Compound; Symmetry; Case; Functional; Remark; net magnetization [μ_B/atom]
orthorhombic La2NiSe4; Fmmm; -; r2SCAN0; -; 0.00
VCo5Ga6; Immm; +3% biaxial strain in the (010) plane, other dimensions held; PBEsol; -; 0.26
μ-Fe7Mo6; -; -; LDA; -; 0.27
orthorhombic Hf2TiVO8; Pmmn; -; PBEsol; -; 0.08
cubic NaMoF6; Fm-3m; -; BLYP; -; 0.12
tetragonal Fe5Pt3; I4/mmm; -; PBEsol; -; 1.83
rhombohedral NiGaSi2O6; R3; -; TM; -; 0.11
orthorhombic IrCo2PtSi4; Pmmm; at the lattice parameters of IrCo2NiSi4; LDA; -; 0.00
HfCr3N2; P4mm; -; rSCAN; doubtful; 0.46
monoclinic vanadium(IV) oxide; P2_1/c; -; HSE06; -; 0.33
trigonal FeCu3C6N6; P-31m; -1.5% biaxial strain parallel to (11-20), zero out-of-plane strain; HSE06; -; 0.06
Mn2RuGa3; P4/mmm; -; LDA; -; 0.00